We ran PBEsol on the band of the rock of CH3 bonded to N (mixed with the antisymmetric deformation of CH3 bonded to N; the highest in wavenumber of 3 such; 2 modes per cell) at the reacting site after the step O-Mo(NMe2)3* → O-MoH(NMe2)2* + MeN=CH2 (earlier: Mo(NMe2)4 binds at O-H and loses NMe2 as HNMe2) on α-cristobalite SiO2(101) surface with 4.9 single silanol groups per nm² (1.6 nm² supercell) (remark: not checked against measurements; the product may have lower forms) and found that its infrared intensity (per cell, field normal to the surface) is 6.2 km/mol.